Calculated properties

| Compound | Symmetry | Case | measured | Theory | Remark | Result |
|---|---|---|---|---|---|---|
| ZrSSe | P-3m1, No. 164 | - | - | optB88-vdW | doubtful: it includes the strain energy of another functional's geometry | energy of formation -1.59 eV/atom |
| wurtzite aluminum arsenide | - | - | AlAs (F-43m): formation enthalpy -29 kcal/mol | r2SCAN+D3(BJ) | - | energy of formation -0.60 eV/atom |
| RbCl2 | C2/m, No. 12 | - | - | HISS | - | lowest optical phonon at the zone centre (negative if imaginary) 31.74 cm⁻¹ |
| Ti2Ag | I4/mmm | +1% uniaxial strain along [100] | - | DFT-LDA | - | lowest optical phonon at the zone centre (negative if imaginary) 133.6 cm⁻¹ |
| Li2LaBiSe4 | P2/m | - | - | SOGGA | doubtful: it includes the strain energy of another functional's geometry | energy of formation -1.17 eV/atom |
| gallium antimonide-I | - | -2% isotropic strain within the (001) plane | - | r²SCAN | - | volume 28.1 Å³/atom |
| elpasolite K2NaInF6 | - | - | - | HSE | - | highest zone-centre vibration of the computed cell 527.8 cm⁻¹ |
| ordered Ba0.5Ca0.5Ag2S2 | C2/m, No. 12 | - | - | WC | doubtful: it includes the strain energy of another functional's geometry | energy of mixing from CaAg2S2 and BaAg2S2 in the P-3m1 structure 22.93 meV/atom |
| NaLi2BiCl6 | R3 | - | - | HSE | - | density 3.161 g/cm³; mean distance to the nearest neighbour 2.543 Å; lattice constant a 6.751 Å; lattice constant c 18.31 Å; mean distance from the Cl site to its 4 nearest neighbours 2.714 Å |
| CoNiAgCu | Pmm2 | - | - | MS-B86bl | - | net moment 0.63 μB/atom |
| Pd3AgCu2 | P-3m1, No. 164 | - | - | HSEsol+SOC | - | volume 13.9 Å³/atom |
| Y2SiS | C2/m, No. 12 | - | - | HSE | - | volume 23.0 Å³/atom |
| Pb2MgI6 | P-31m | - | - | PET-OMAD-S+D3(BJ) (machine-learned potential) | without LO-TO splitting | top optical phonon 200 cm-1 |
| AgInRuH6 | P312, No. 149 | same cell size and shape as KInRuH6 | - | r²SCAN | doubtful: this method may have relaxed the cell to another structure than the given one | calculated smallest direct gap 1.288 eV |
| Cs2NaIrCl6 | Fm-3m, No. 225 | uniaxial strain ε = -0.8% along [110] | - | rev-vdW-DF2 | - | volume 27.3 Å³/atom |
| platinum(II) oxide | P42/mmc, No. 131 | - | - | GGA-PBEsol | - | density of states within about 0.4 eV of the Fermi level 0.286 states/eV per atom; shear modulus (Hill average) 40.34 GPa; Young's modulus (Hill average) 113.9 GPa; elastic constant C11 268.3 GPa; elastic constant C12 149.2 GPa; elastic constant C13 200.8 GPa |
| MgSc2HfO6 | R3, No. 146 | - | - | r²SCAN | doubtful: two programs disagree under PBEsol | hole mass (harmonic mean over directions) 5.621 m_e |
| ordered Mo1.5W1.5Pt | R32, No. 155 | - | - | GGA-PBEsol | - | energy of formation -0.07 eV/atom |
| Ta2P3 | P-6m2, No. 187 | - | - | GGA-PBEsol | - | lowest optical phonon at the zone centre (negative if imaginary) 108.0 cm⁻¹ |
| WPd3 | P63/mmc | - | - | MACE-MPA-0 (machine-learned potential) | - | lowest optical phonon at the zone centre (negative if imaginary) 75.26 cm⁻¹ |
| diiron silicide | P-3m1, No. 164 | - | - | r²SCAN | doubtful | volume 10.6 Å³/atom |
| Nb4As3P | C2 | - | - | DFT-LDA | - | shear modulus (Hill average) 107.0 GPa; Young's modulus (Hill average) 270.8 GPa; highest zone-centre vibration of the computed cell 360.7 cm⁻¹; energy of mixing from NbAs and NbP in the I41md structure 9.886 meV/atom; Poisson's ratio (Hill average) 0.265; longitudinal speed of sound in a polycrystal 6.495 km/s |
| CaSnS3 | R-3c, No. 167 | - | - | r2SCANh+SOC | - | volume 22.9 Å³/atom |
| Y3AuZn2 | P-3m1, No. 164 | - | - | PET-OMAD-S (machine-learned potential) | - | volume 22.0 Å³/atom |
| L11 CuNi | - | - | - | EAM (force field) | without LO-TO splitting | top optical phonon 304 cm-1 |
| Sr2MgCdAl8 | Immm | - | - | SevenNet-l3i5 (machine-learned potential) | - | transverse speed of sound in a polycrystal 2.413 km/s; elastic Debye temperature 284.7 K |
| In2Ga4AlP7 | Imm2, No. 44 | - | - | GFN1-xTB (tight binding) | - | volume 23.1 Å³/atom |
| Cd2HgS2Se | Cm, No. 8 | - | - | Stillinger-Weber (force field) | - | highest zone-centre vibration of the computed cell 364.9 cm⁻¹ |
| LiAgS | F-43m, No. 216 | - | - | GGA-PBEsol | - | lowest optical phonon at the zone centre (negative if imaginary) 151.8 cm⁻¹ |
| TiMoPtAl3 | Amm2, No. 38 | - | - | HSEsol | - | density of states within about 0.2 eV of the Fermi level 0.192 states/eV per atom |
| ordered Cs1.5Rb0.5AuAs | Pm, No. 6 | - | - | HSE | - | calculated smallest direct gap 1.500 eV |
| wurtzite zinc sulfide | P63mc, No. 186 | +1% isotropic strain within the (10-10) plane | unstrained ZnS (2H, P63mc): band gap 3.91 eV (2 K, gap at Gamma) | HSE | - | calculated band gap 3.17 eV |